First-principles data

We ran an optimally tuned hybrid with spin-orbit coupling on CaMg2As2 in P-3m1 and found that its calculated energy band gap is 2.13 eV.